Mg2Rh3Si (space group Cmmm), (100) surface | r2SCAN | surface formation energy: 1.75 J m⁻²
Ag8Cd3AuGe4Te12Se4 (space group Cm), (201) surface plane | r²SCAN+rVV10 | surface formation energy: 0.45 J m⁻²